Calculated properties

With an optimally tuned hybrid (PBE-based), we obtain for In3O3(BO3) [R3] a tuned amount of Fock exchange in the short range of 24.6 % and a spread of the Wannier function used for tuning of 0.98 Å².

With an optimally tuned hybrid (PBE-based), we obtain for sodium cadmium zinc fluoride (Na2CdZnF6) [R3] a tuned amount of Fock exchange in the short range of 43.2 % and a spread of the Wannier function used for tuning of 0.70 Å².

With an optimally tuned hybrid (PBE-based), we obtain for rubidium gold phosphide (Rb3Au3P2) [R-3m] a tuned amount of Fock exchange in the short range of 20.4 % and a spread of the Wannier function used for tuning of 3.78 Å².

With an optimally tuned hybrid (PBE-based), we obtain for thallium oxychloride [Pmmn] a tuned amount of Fock exchange in the short range of 32.5 % and a spread of the Wannier function used for tuning of 1.32 Å².